Computed values

cristobalite-type BAsO4 in I-4, +3% uniaxial strain along [110] by PET-OMAD-S+D3(BJ) (machine-learned potential) (remark: without LO-TO splitting) -> highest phonon wavenumber at q = 0 (without LO–TO splitting) 921 1/cm
Rb<sub>3</sub>Co<sub>2</sub>F<sub>7</sub> in Fmm2 by PBE+U -> formation energy from the elements -2.70 eV atom⁻¹
tetragonal rutile tin dioxide by HSE -> calculated VBM–CBM gap 2.35 eV [experiment: band gap = 3.5 eV (approximate)]
Al<sub>4</sub>PAsSb<sub>2</sub> in Cm, (100) in-plane biaxial strain of +1% by GGA-PBEsol (remark: without LO-TO splitting) -> highest phonon wavenumber at q = 0 (without LO–TO splitting) 404 1/cm
sodium bismuth sulfide (NaBiS<sub>2</sub>) in I4<sub>1</sub>/amd by GGA-PBE (remark: doubtful: it includes the strain energy of another functional's geometry) -> energy relative to the P4/mmm phase -71.55 meV/atom
TlGaSSe in P-6m2, under uniaxial strain of -1% in the [1-100] direction by PET-OMAD-S+D3(BJ) (machine-learned potential) -> atomic volume 24.0 Å³/atom
monoclinic WO3 in P21/c, +1.5% biaxial strain in the (001) plane by GGA-PBE -> elastic strain energy 2.796 meV/atom, ⟨σ<sub>∥</sub>⟩ (tension positive) 1.665 GPa
ScInAl<sub>2</sub>O<sub>6</sub> in R3 by GGA-PBEsol -> Θ<sub>D</sub> (elastic) 682.0 K